Computed values

## In2BiSbS6 (Pmn2_1, no. 31)
DFT-HSE06 results
computed smallest direct gap: 2.190 eV